Task: estimate the r2SCAN-L result for tetragonal Ca$_2$Ir$_4$ZnGa$_3$ in P$\bar{4}$m2, No. 115.
Answer: density of states within about 0.4 eV of the Fermi level 0.378 states/eV per atom

Q: What does PBEsol give for Cu substituting for Ag (3-fold site) in Ag5Bi2O6 in P-31m (1 in 15)?
A: The density of states within about 0.4 eV of the Fermi level is 0.335 states/eV per atom, the net spin moment of the cell is 0.000 μB and the largest spin moment on one atom is 0.000 μB.

Task: estimate the r2SCAN result for monoclinic Ta$_4$MoS$_3$Se$_7$ in Cm, No. 8.
Answer: density of states within about 0.4 eV of the Fermi level 0.521 states/eV per atom

Task: estimate the HSE06 result for a neutral Si vacancy (next to 5 Fe, 2 Ir and 6 Si) in Fe3IrSi4 in R3 (32-atom cell).
Answer: density of states within about 0.4 eV of the Fermi level 0.167 states/eV per atom, spin polarisation near the Fermi level 11.45 %, net spin moment of the cell 20.01 μB and largest spin moment on one atom 2.449 μB